Simulation summary

crystal  symmetry  method  remark  result
Ba2ZrW2N6 (barium zirconium tungsten nitride)  R-3m  r2SCAN shifted to the HSE06 gap  -  long-wavelength refractive index 2.56; high-frequency dielectric constant ε_∞ 6.58; n at 589 nm 2.78; optical birefringence (λ → ∞) 0.234; refractive-index anisotropy at 589 nm 0.213; lowest photon energy with direct absorption coefficient α_dir ≥ 1 μm⁻¹ 2.51 eV
Mg2ZnTe3 (magnesium zinc telluride)  Cc  r2SCAN+rVV10  -  ∂E_g/∂p 111 meV/GPa; theoretical derivative of the band gap with respect to ln V -4.71 eV; theoretical slope of the minimum direct gap vs. ln(V/V_0) -4.71 eV; bulk modulus of elasticity 42.6 GPa
C7H6S4  P21/c  r2SCAN+rVV10  -  average Bader volume of C 10.0 Å3; average Bader volume of H 6.4 Å3; average Bader volume of S 25.5 Å3
CaAmV2O8 (calcium americium vanadium oxide)  I-4m2  r²SCAN  -  Bader partial charge averaged over Ca sites 1.64 e; Bader partial charge averaged over Am sites 2.53 e; Bader partial charge averaged over V sites 2.26 e; Bader partial charge averaged over O sites -1.09 e
FeAuSb6 (iron gold antimonide)  C2/m  r2SCAN+rVV10  -  magnetization M 0.08 Bohr magnetons per atom
Rb2YPuO4 (rubidium yttrium plutonium oxide)  P2/m  r²SCAN  -  conduction-band effective mass at 2° from the a axis 0.66 mₑ; electron effective mass along [010] 1.0 mₑ; electron effective mass at 2° from the normal to the ab plane 1.1 mₑ
Ba2YRhO6  Fm-3m  r²SCAN  -  electric field gradient (EFG) V_zz at barium nuclei 0.00 ×10²¹ V/m²; electric field gradient (EFG) V_zz at yttrium nuclei 0.00 ×10²¹ V/m²; electric field gradient (EFG) V_zz at rhodium nuclei 0.00 ×10²¹ V/m²; electric field gradient (EFG) V_zz at oxygen nuclei 6.85 ×10²¹ V/m²; O quadrupolar asymmetry parameter η_Q 0.00; abs(C_Q) for O 4.24 MHz
Mg2RhIn  P4/mmm  r²SCAN  -  formation energy -0.38 eV atom⁻¹
Sc6Ni7Zn16  Fm-3m  r²SCAN  -  bare conduction-electron plasma energy E_p 2.86 eV; energy of the lowest-lying plasmon 13.49 eV; −Re(ε)/Im(ε) at a wavelength of 633 nm 0.26; opaque-surface solar absorptance α_sol 35 %; luminous transmittance of a 10 nm thick film 27 %; avg. Im ε_inter for λ from 800 to 2500 nm 53
MgO6SnTe  P-31c  r²SCAN  -  electric field gradient (EFG) V_zz at magnesium nuclei 0.164 ×10²¹ V/m²; Mg quadrupolar asymmetry parameter η_Q 0.00; abs(C_Q) for Mg 0.790 MHz; highest zero-field quadrupole resonance frequency of the Mg nuclei 0.237 MHz; electric field gradient (EFG) V_zz at tin nuclei 7.65 ×10²¹ V/m²; Sn quadrupolar asymmetry parameter η_Q 0.00
Fe7Ir intermetallic  Im-3m  r²SCAN  -  logarithmic volume derivative of the magnetic moment 0.57; bulk modulus of elasticity 193 GPa
K2HgSnTe2Se2  Fmm2  r2SCAN+rVV10  -  electric field gradient (EFG) V_zz at potassium nuclei 1.35 ×10²¹ V/m²; K quadrupolar asymmetry parameter η_Q 0.53; abs(C_Q) for K 1.97 MHz; highest zero-field quadrupole resonance frequency of the K nuclei 1.03 MHz; electric field gradient (EFG) V_zz at tin nuclei 2.76 ×10²¹ V/m²; Sn quadrupolar asymmetry parameter η_Q 0.54
BaIn3Ge2  C2/m  r²SCAN  -  bare conduction-electron plasma energy E_p 2.85 eV; minimum principal-axis bare plasma energy ħω_p,min 2.51 eV; energy of the lowest-lying plasmon 11.38 eV; opaque-surface solar absorptance α_sol 40 %; luminous transmittance of a 10 nm thick film 15 %; width of the photon-energy range with hyperbolic dispersion 0.00 eV
CaEu2O6Sb  P21/c  r²SCAN  -  number of electrons in occupied 5p states per Sb atom 1.0; occupied Sb 5p band centre relative to E_F -6.17 eV; number of electrons in occupied 2p states per O atom 5.0; occupied O 2p band centre relative to E_F -3.91 eV
PuSn2Sb (plutonium tin antimonide)  P4/mmm  r2SCAN+rVV10  -  ε_1 at 633 nm -16; imaginary part of the dielectric function at 633 nm 26
C6H6AgNO3S  P21/c  r2SCAN+rVV10  -  G-modulus 8.1 GPa; elastic modulus 22.2 GPa; Poisson coefficient 0.36; density 2.53 g cm⁻³; bulk modulus of elasticity 25.7 GPa; A^U 1.2
CaMn2O6S2Sr4  P-4m2  r²SCAN  -  theoretical bandgap 0.00 eV
CF6NS3Sb  P-1  r2SCAN+rVV10  -  electric field gradient (EFG) V_zz at antimony nuclei 2.94 ×10²¹ V/m²; Sb quadrupolar asymmetry parameter η_Q 0.74; abs(C_Q) for Sb 38.7 MHz; highest zero-field quadrupole resonance frequency of the Sb nuclei 10.7 MHz; electric field gradient (EFG) V_zz at carbon nuclei -1.68 ×10²¹ V/m²; C quadrupolar asymmetry parameter η_Q 0.05
Sr2ScMoO6 (strontium scandium molybdenum oxide)  C2/m  r2SCAN+U  -  m_e* at 2° from the (100) plane normal 0.68 mₑ; electron effective mass along a direction 2° from [001] 1.3 mₑ; electron effective mass along [010] 1.3 mₑ
Ca3Co4Si4  I-43m  r²SCAN  metallic, and in good metals electrons carry most of the heat  Pugh's ratio B/G 1.82; speed of sound (longitudinal) 6.71 km/s; v_t 3.78 km/s; average sound velocity 4.20 km/s; Debye temperature θ_D 495 K; minimum lattice thermal conductivity κ_min 1.2 W m-1 K-1
Gd7Pt3 intermetallic  P63mc  r²SCAN  -  density of states at the Fermi energy 0.61 per eV per atom
SrIr2Ga5 intermetallic  Immm  r²SCAN  -  bare conduction-electron plasma energy E_p 4.66 eV; minimum principal-axis bare plasma energy ħω_p,min 4.26 eV; energy of the lowest-lying plasmon 14.17 eV; −Re(ε)/Im(ε) at a wavelength of 633 nm 0.09; opaque-surface solar absorptance α_sol 40 %; luminous transmittance of a 10 nm thick film 26 %
NaAuBr4·2H2O  Pnma  r2SCAN+rVV10  -  m_dh* 7.8 mₑ; effective DOS N_v (T = 300 K) 5.4e+20 cm⁻³; valence-band separation E_v1 − E_v2 0.00 eV
Cu2EuF2S2Sr  P4mm  r²SCAN  -  nearest-neighbour bond length d(Cu–S) 2.40 angstrom; nearest-neighbour bond length d(Sr–F) 2.45 angstrom; nearest-neighbour bond length d(Eu–F) 2.47 angstrom